Er₆In₂N (No. 225), constrained to the La₆In₂N lattice by r²SCAN (remark: doubtful) → density of states N(E) averaged over approximately EF ± 0.2 eV 1.953 states/eV per atom
BaTa₂As₂O₁₁ (No. 166), shear strain of +4.5% between the [11̄00] and [112̄0] directions by vdW-DF2 → calculated electronic band gap 2.85 eV
AcLaTl2Te3Se (C2/m), +1% biaxial strain in the (001) plane by PET-OMat-S (machine-learned potential) → V/N 39.0 Å³/atom
Pt₅SnP (No. 123) by GGA-PBEsol → calculated electronic band gap 0.00 eV
La3GeN (Pm-3m) by LDA → density of states N(E) averaged over approximately EF ± 0.2 eV 0.634 states/eV per atom
alpha-TeVO4 (P21/c), +1.5% biaxial strain in the (100) plane by SCAN → calculated electronic band gap 0.96 eV
TaV₂S₃Se₃ (No. 8), constrained to the TaMo₂S₃Se₃ lattice by rev-vdW-DF2 → average nearest-neighbour interatomic distance 2.435 Å, ⟨d⟩ from the V site to its 6 NNs 2.454 Å
RhSn₄ (No. 152), at 1 gigapascals by PET-OMAD-S (machine-learned potential) → V/N 22.4 Å³/atom